We ran r2SCAN+rVV10 on the reaction Ge-H* + SiCl4 → Ge-Cl* + SiHCl3 on Si₀.₅Ge₀.₅(100)-2×1 surface with one hydrogen atom bonded to each end of every dimer (in-plane cell area 1.22 nm²) (remark: one random arrangement of the alloy) and found that its interatomic distance across the newly formed Ge–Cl bond in the relaxed product is 2.19 Å.